{"formula": "Pd6CeO8", "sg": "Fm-3m", "case": "temperature: 300", "xc": "Boltzmann equation in PBEsol", "directionally averaged lattice thermal conductivity κl at 300 K from the phonon BTE with PBEsol force constants [W/(m K)]": 31.84, "smallest principal value of the PBEsol BTE lattice thermal conductivity tensor at 300 K [W/(m K)]": 31.84, "max/min anisotropy ratio of κ_lat at 300 K from Boltzmann transport calculations using the PBEsol functional": 1.00, "average fractional linewidth Γ/ω at T = 300 K from the phonon BTE with PBEsol force constants [%]": 0.26, "coherence fraction κC/κL at 300 K (PBEsol, BTE) [%]": 0.81}
{"formula": "Cu2LiO3", "sg": "I-4m2", "xc": "r²SCAN", "atomic volume [Å³ per atom]": 10.1}
{"formula": "PaFeSb", "sg": "F-43m", "case": "(110) surface", "xc": "r²SCAN", "surface energy per unit area [J m⁻²]": 0.82}
{"formula": "ThPbTe3", "sg": "Fddd", "xc": "HSE", "magnetic moment [μ_B/atom]": 0.00}
{"formula": "Al2Cd2Te5", "sg": "P-3m1", "xc": "r²SCAN+D4", "calculated electronic band gap [eV]": 0.45}
{"formula": "PrScO3", "sg": "Pnma", "xc": "r²SCAN, Reuss's bound at 300 K", "Reuss bulk modulus KR at 300 K (r2SCAN) [GPa]": 164.9}
{"formula": "SnGeS4", "sg": "I-42m", "xc": "r²SCAN+rVV10", "density ρ [g/cc]": 3.62, "energy relative to the most stable decomposition products [meV atom⁻¹]": 71, "cohesive energy per atom [eV atom⁻¹]": 3.69}
{"formula": "ThPt2Se4", "sg": "P4/mnc", "xc": "r²SCAN", "density ρ [g/cc]": 9.34, "energy relative to the most stable decomposition products [meV atom⁻¹]": 131, "cohesive energy per atom [eV atom⁻¹]": 4.88}
{"formula": "Sc2S3", "sg": "Cmc21", "xc": "HSEsol", "magnetic moment [μ_B/atom]": 0.00}
{"formula": "tetragonal Mn2B", "sg": "I4/mcm", "xc": "r²SCAN", "density ρ [g/cc]": 7.30, "energy relative to the most stable decomposition products [meV atom⁻¹]": 40, "cohesive energy per atom [eV atom⁻¹]": 4.49, "electronic density of states at the Fermi level N(EF) [per eV per atom]": 0.30, "experiment": "density 7.18 g/cm³ (tetragonal, theoretical density)"}
{"formula": "monoclinic vanadium tetrasulfide", "xc": "r²SCAN", "reflectance at a wavelength of 58.4 nm from time-dependent density functional theory [%]": 17.5, "reflectance at a wavelength of 30.4 nm from time-dependent density functional theory [%]": 0.16, "1/α at 58.4 nm (TDDFT) [nm]": 12.3, "1/α at 30.4 nm (TDDFT) [nm]": 159.6}
{"formula": "WMgSiN4", "sg": "R-3", "xc": "r²SCAN", "atomic volume [Å³ per atom]": 13.0}
{"formula": "Sr4TaO6", "sg": "P4/mmm", "xc": "r²SCAN", "density ρ [g/cc]": 5.91, "cohesive energy per atom [eV atom⁻¹]": 5.91, "electronic density of states at the Fermi level N(EF) [per eV per atom]": 0.121}
{"formula": "InBa3AsP2", "sg": "Cmce", "case": "light: sun, lifetime: 1, gap: HSE06, bands: semilocal", "xc": "a photovoltaic cell's simulation (drift-diffusion, with HSE06's gap and AMSET on r²SCAN's bands)", "solar cell efficiency [%]": 11.0, "open-circuit voltage (VOC) in sunlight [V]": 0.54, "short-circuit current per unit incident power under solar illumination [mA/W]": 294, "FF under sunlight [%]": 70}
{"formula": "Mn2Si3", "sg": "P-4c2", "xc": "r²SCAN", "density ρ [g/cc]": 5.16, "energy relative to the most stable decomposition products [meV atom⁻¹]": 155, "cohesive energy per atom [eV atom⁻¹]": 4.22, "electronic density of states at the Fermi level N(EF) [per eV per atom]": 0.14}
{"formula": "Nb6MgO16", "sg": "Cm", "case": "temperature: 300", "xc": "r²SCAN", "lattice contribution to the thermal conductivity at 300 K, maximized over direction (Boltzmann equation, r2SCAN functional) [W/(m K)]": 6.15, "isotope-pure κph at T = 300 K, averaged over directions (BTE, r2SCAN) [W/(m K)]": 5.14, "four-phonon (4ph) share of scattering among the phonons responsible for heat transport at 300 K from the Peierls–Boltzmann equation in r2SCAN [%]": 6.2, "phonon mean free path at 50% cumulative lattice thermal conductivity at 300 K (BTE, r2SCAN) [nm]": 23.8, "a-axis lattice thermal conductivity at 300 K (r2SCAN, phonon BTE) [W/(m K)]": 5.11, "κL along b at 300 K (r2SCAN, phonon BTE) [W/(m K)]": 6.15}